At the DFT-PBE level, the neutral Nb vacancy in tetragonal ordered Hf0.5Zr0.5NbO4 (space group P422, no. 89) (24-atom simulation cell) shows a density of states within about 0.4 eV of the Fermi level of 0.250 states/eV per atom.

At the DFT (LDA) level, a (001) surface slab of HfGe2 (ca. 9 Å thick, outermost hafnium exchanged for niobium) shows a mean distance to the nearest neighbour of 2.598 Å, a height between the outermost atoms of 7.727 Å and a distance from a replaced site to the nearest atom of the rest of the film of 2.562 Å.

According to DFT-PBE, a neutral interstitial O atom in trigonal ordered Hf0.5Zr0.5S1.5Se0.5 (space group P3m1, no. 156) (24-atom supercell, elemental reference states) (remark: doubtful: it includes the strain energy of another functional's geometry) has a formation energy of -1.0 eV.

According to DFT-r2SCAN, the chalcopyrite CuGaSe2(110) surface (thickness t = 5.9 Å) has an ionization energy of 5.5 eV.

According to DFT-PBEsol, a neutral As-on-Te antisite defect in orthorhombic LaAsTe (space group Pnma, no. 62) (24-atom supercell, elemental reference states) has a formation energy of 1.3 eV.

At the DFT-PBE level, the WC-type ZrTe(11-20) surface (thickness t = 7.6 Å) shows an electron affinity of 3.7 eV.

At the DFT-PBE level, the neutral N vacancy in chalcopyrite MgSiN2 (space group I-42d, no. 122) (32-atom simulation cell) shows a net spin moment of the cell of 0.986 μB and a largest spin moment on one atom of 0.249 μB.

Measurements on LaCl3 (P63/m) find a formation enthalpy of -1071.4 kJ/mol (298 K). According to DFT-PBE, hexagonal LaCl3 (space group P63/m) (remark: doubtful: it includes the strain energy of another functional's geometry) has a formation energy of -2.4 eV per atom.

In experiments on TiO2 (anatase, I41/amd), the ionisation energy is 7.3 eV (valence band maximum relative to vacuum). At the DFT-HSE06 level, the anatase TiO2(110) surface (space group I41/amd, no. 141) (thickness t = 5.3 Å) shows an ionization energy of 8.2 eV.

According to DFT-r2SCAN, monoclinic Zr2Co6Cu6P7 (space group Pm, no. 6) has a density of states within about 0.4 eV of the Fermi level of 0.469 states/eV per atom, a spin polarisation near the Fermi level of -7.89 % and a largest spin moment on one atom of 0.939 μB.

According to DFT-PBEsol, the neutral Te vacancy (site 6 of 6) in triclinic MgZn5Te6 (space group P1, no. 1) (24-atom simulation cell) has a calculated widest gap near the Fermi level of 0.918 eV and a calculated gap between filled and empty levels of 0.918 eV.

According to DFT-PBEsol, rhombohedral CdMnSSe (space group R3m, no. 160) (remark: not the ground state) has a magnetic moment of 1.2 μB per atom.